First-principles data

Formula, Space group, System, Method, Remark, Result
baddeleyite-type hafnium oxide, -, La on the Hf site neighboring S on the O site (La_Hf–S_O), DFT-r2SCAN, the host may rearrange around La_Hf–S_O(+3); a level of La_Hf–S_O may be missing, (+3/+1) charge transition level above the VBM 0.92 eV
LiNbO3-type ZnTiO3, R3c, Co on Zn's site, r²SCAN with HSE06 band edges, further charges may be stable, (+3/+2) charge transition level above the VBM 0.69 eV; (+3/+2) charge transition level below the CBM 3.88 eV; (+2/+1) charge transition level above the VBM 1.13 eV; (+2/+1) charge transition level below the CBM 3.44 eV; (+1/0) charge transition level above the VBM 2.15 eV; (+1/0) charge transition level below the CBM 2.42 eV
Y3ScO6, Ia-3, vacant Y site (Va_Y), r²SCAN with HSE06 band edges, -, (−2/−3) charge transition level above the VBM 1.97 eV; (−2/−3) charge transition level below the CBM 3.40 eV